formula & symmetry & method & remark & result & experiment \\
\hline
Hf6V2Ge & P-62m & DFT (r2SCAN) & - & maximum local moment m_max 2.02 μB; saturation magnetisation μ_0M_s 0.24 T; modulus of the electron spin polarization P(E_F) 7 %; FM stabilisation energy against the most favourable competing order 11 meV per magnetic atom & - \\
Pb2Mo2O(P2O7)2 & P-1 & r2SCAN+U & - & maximum local moment m_max 1.52 μB; saturation magnetisation μ_0M_s 0.00 T; FM stabilisation energy against the most favourable competing order -90 meV per magnetic atom & - \\
TiSn2 & I4/mcm & DFT (r2SCAN) & - & maximum local moment m_max 0.66 μB; saturation magnetisation μ_0M_s 0.00 T; modulus of the electron spin polarization P(E_F) 0.00 %; FM stabilisation energy against the most favourable competing order -7.4 meV per magnetic atom & - \\
La4NiTi2N7 (lanthanum nickel titanium nitride) & Immm & DFT (r2SCAN) & the magnetic order is undecided & maximum local moment m_max 0.32 μB; saturation magnetisation μ_0M_s 0.00 T; modulus of the electron spin polarization P(E_F) 0.00 %; FM stabilisation energy against the most favourable competing order -3 meV per magnetic atom & - \\
MnCrOF2 & P1 & r2SCAN+U & - & maximum local moment m_max 4.24 μB; saturation magnetisation μ_0M_s 0.00 T; FM stabilisation energy against the most favourable competing order -132 meV per magnetic atom & - \\
AlZrMoS5 (aluminum zirconium molybdenum sulfide) & R-3m & r2SCAN+rVV10 & - & maximum local moment m_max 0.09 μB; saturation magnetisation μ_0M_s 0.01 T; modulus of the electron spin polarization P(E_F) 63 %; FM stabilisation energy against the most favourable competing order 5 meV per magnetic atom & - \\
Co3Se4 & C2/m & DFT (r2SCAN) & - & maximum local moment m_max 2.09 μB; saturation magnetisation μ_0M_s 0.00 T; modulus of the electron spin polarization P(E_F) 0.00 %; FM stabilisation energy against the most favourable competing order -74 meV per magnetic atom & - \\
SrCrO3 & C2221 & r2SCAN+U & - & maximum local moment m_max 1.59 μB; saturation magnetisation μ_0M_s 0.00 T; FM stabilisation energy against the most favourable competing order -21.6 meV per magnetic atom & SrCrO3 (tetragonal perovskite, P4/mmm): ordered moment = 0.8 μB (for Cr, minority tetragonal phase) \\
La-Nd-Co compound LaNdCo2 & R3m & DFT (r2SCAN) & 4f moments left out & maximum local moment m_max 1.64 μB; saturation magnetisation μ_0M_s 0.00 T; modulus of the electron spin polarization P(E_F) 0.00 %; FM stabilisation energy against the most favourable competing order -4 meV per magnetic atom & - \\
MgCo3Zn2 & P3m1 & DFT (r2SCAN) & the magnetic order is undecided & maximum local moment m_max 1.98 μB; saturation magnetisation μ_0M_s 0.79 T; modulus of the electron spin polarization P(E_F) 47 %; FM stabilisation energy against the most favourable competing order 0.0 meV per magnetic atom & - \\
Rb2PdCr2Te4 (rubidium palladium chromium telluride) & Fmmm & HSEsol & - & maximum local moment m_max 3.61 μB; saturation magnetisation μ_0M_s 0.00 T & - \\
Mn5CP2 & C2/m & r2SCAN+rVV10 & - & maximum local moment m_max 3.10 μB; saturation magnetisation μ_0M_s 0.00 T; modulus of the electron spin polarization P(E_F) 0.00 %; FM stabilisation energy against the most favourable competing order -24 meV per magnetic atom & - \\